Calculated properties

diffusion of the pair of substitutional Ge and a vacancy on Si sites along the Σ5 (001) twist grain boundary in diamond-cubic Si, charge 0
functional: hybrid DFT (HSE06)
remark: not checked against measurements
activation energy for migration along [310]: 2.33 eV
minimum migration barrier over directions, relative to the bulk value: 1.72 eV
migration barrier in the easiest direction minus the bulk's, plus the segregation energy: -0.86 eV